DFT results

compound	system	method	remark	result
Ag diffusion along the coincidence interface of Cu(111) with bcc Ta(110)	matched at 14:10 surface cells, rotated by 10.2°, Ta strained by 3.1% and -2.7%	PBEsol	the same calculation in r2SCAN missed its lab check; an idealized interface	migration barrier of the pair of substitutional Ag and a vacancy on Cu sites (along [-101]) 1.07 eV; migration barrier of the pair of substitutional Ag and a vacancy on Cu sites (along [1-21]) 1.07 eV
intergranular silver diffusion along the Σ3(111)[1$\bar{1}$0] symmetrical tilt boundary in fcc copper	-	PBEsol	the same calculation in r2SCAN missed its lab check	migration barrier of the pair of substitutional Ag and a vacancy on Cu sites (along [1-10]) 0.79 eV; migration barrier of the pair of substitutional Ag and a vacancy on Cu sites (along [11-2]) 0.79 eV